First-principles data

SbSc4Te4 [C2/m], +2% uniaxial deformation along [001] by r2SCAN+SOC -> electronic DOS in a window of about ±0.2 eV centered on the Fermi energy 0.331 states/eV per atom
Ag2CuS2 [P2_1/c], at 8 GPa by DFT-PBEsol -> electronic DOS in a window of about ±0.2 eV centered on the Fermi energy 0.380 states/eV per atom
Fe5Ge [P-3m1] by SCAN -> electronic DOS in a window of about ±0.2 eV centered on the Fermi energy 0.601 states/eV per atom, DOS spin polarization near E_F -44.85 %, largest local spin magnetic moment μ_spin 2.683 μB
CoCu3Pt4 [P4/mmm], on the lattice of CoCu3Al4 by DFT-PBEsol -> electronic DOS in a window of about ±0.2 eV centered on the Fermi energy 0.888 states/eV per atom, DOS spin polarization near E_F -36.83 %, largest local spin magnetic moment μ_spin 1.962 μB